Computed values

## CuAl2 (#140), fluorine interstitial defect, HF and H2 partial pressures of 1 bar each, compound formation neglected
r2SCAN+rVV10 on rescaled r2SCAN geometries results
remark: not checked against measurements
base-10 logarithm of the solid solubility of fluorine at 800 °C in atoms per matrix atom: -2.7

## AlN(0001) with 3/4 ML NH2 and 1/4 ML NH3 on the top-layer Al atoms, reaction N-H* + HfCp(NMe2)3 → N-Hf(NMe2)3* + CpH (HfCp(NMe2)3 = (cyclopentadienyl)tris(dimethylamido)hafnium), slab cell with a surface area of 1.00 nm²
rev-vdW-DF2//r2SCAN+rVV10 results
remark: not checked against measurements; other bonds change too; the gaseous product is hardly bound there; the polar slab has an unscreened field
reaction energy before product desorption, relative to the separated reactants: 0.85 eV